Formula & System & Functional & Remark & 0 K dissociation energy [eV] \\
\hline
the gas-phase dissociation WHF2⁻ → WF2⁻ + H & - & ωB97M-V//ωB97X-D3(BJ) & not checked against measurements; a ground state's spin is unsure & 2.65 \\
gas-phase dissociation Ti(MeCp)Cl3⁺ → TiCl3⁺ + MeCp & - & ωB97M-V//ωB97X-D3(BJ) & not checked against measurements & 3.17 \\
loss of Br⁻ from gaseous GaClBr⁻ to give GaCl & - & ωB97M-V//ωB97X-D3(BJ) & not checked against measurements & 1.27 \\
gas-phase fragmentation of precursor ion [SiCl2(OH2)]⁻ (a loose complex) to product ion [SiCl2]⁻ by neutral loss of H2O & - & ωB97M-V//ωB97X-D3(BJ) & not checked against measurements & 0.41 \\
gas-phase dissociation InF3(NCMe)⁻ (in loosely held pieces) → InF2(NCMe)⁻ (as loosely held pieces) + F & NCMe: acetonitrile & ωB97M-V//ωB97X-D3(BJ) & not checked against measurements & 3.58 \\
gas-phase dissociation Ph⁻ → C6H4⁻ (SMILES c1ccccc#1) + H & parent molecule: phenyl radical & ωB97M-V//ωB97X-D3(BJ) & not checked against measurements & 4.03 \\
the gas-phase dissociation Si(iPr)F2⁻ → Si(iPr)F⁻ + F & - & ωB97M-V//ωB97X-D3(BJ) & not checked against measurements & 6.43 \\
formation of the O⁺ fragment ion from gaseous InO(OH)⁺ by neutral loss of In(OH) & - & ωB97M-V//ωB97X-D3(BJ) & not checked against measurements & 6.89 \\
loss of Cl⁻ from gaseous ZrOCl2⁻ to give ZrOCl & - & ωB97M-V//ωB97X-D3(BJ) & not checked against measurements & 3.55 \\
gas-phase dissociation Zr(NEtMe)4⁺ → Zr(NEtMe)3 + NEtMe⁺ (rearranged) & - & ωB97M-V//ωB97X-D3(BJ) & not checked against measurements & 2.34 \\
gas-phase dissociation MoO2Cl(OtBu)⁻ → MoO2(OtBu) + Cl⁻ & - & ωB97M-V//ωB97X-D3(BJ) & not checked against measurements & 2.67 \\
Cl atom loss from gas-phase Ge(GeH3)Cl3⁻ to give Ge(GeH3)Cl2⁻ & - & ωB97M-V//ωB97X-D3(BJ) & not checked against measurements & 2.20 \\
loss of O⁻ from gaseous TiOBr2⁻ to give TiBr2 & - & ωB97M-V//ωB97X-D3(BJ) & not checked against measurements; unsure, as CCSD(T) disagrees & 7.54 \\
gas-phase dissociation Ir(thd)(CO)⁺ → Ir(thd)⁺ + CO & thd: 2,2,6,6-tetramethyl-3,5-heptanedionato & ωB97M-V//ωB97X-D3(BJ) & not checked against measurements; far from the other functionals & 2.30 \\
gas-phase dissociation SeMe(CF3)⁺ → SeMe + CF3⁺ & - & ωB97M-V//ωB97X-D3(BJ) & not checked against measurements & 2.48 \\
removal of one neutral hydrogen atom from C2H5F⁺ in vacuum to leave CH3CHF⁺ & parent molecule: fluoroethane & ωB97M-V//ωB97X-D3(BJ) & not checked against measurements & 0.61 \\
gas-phase dissociation InH(OEt)⁺ → In(OEt)⁺ + H & - & ωB97M-V//ωB97X-D3(BJ) & not checked against measurements & 2.32 \\
bond cleavage in isolated SiCl3(OSiH3)⁻ giving SiCl3⁻ + SiH3O & - & ωB97M-V//ωB97X-D3(BJ) & not checked against measurements & 3.22 \\
gas-phase dissociation MoCp2(NH2)⁻ → MoCp2⁻ + NH2 & - & ωB97M-V//ωB97X-D3(BJ) & not checked against measurements & 2.42 \\
the gas-phase dissociation As(iPr)Cl2⁻ → AsCl2⁻ + iPr & - & ωB97M-V//ωB97X-D3(BJ) & not checked against measurements; a ground state's spin is unsure & 2.15 \\
Br atom loss from gas-phase SiHFBrI⁻ to give SiHFI⁻ & - & ωB97M-V//ωB97X-D3(BJ) & not checked against measurements & 2.43 \\
gas-phase dissociation Al(vinyl)3⁺ → Al(vinyl)2⁺ + C2H3 & - & ωB97M-V//ωB97X-D3(BJ) & not checked against measurements & 1.24 \\
gas-phase dissociation CF3COMe⁻ → CH3C(O)CF2⁻ + F & parent molecule: 1,1,1-trifluoroacetone & ωB97M-V//ωB97X-D3(BJ) & not checked against measurements & 3.56 \\
gas-phase dissociation AlMe(SiH3)⁺ → Al(SiH3) + CH3⁺ & - & ωB97M-V//ωB97X-D3(BJ) & not checked against measurements & 5.64 \\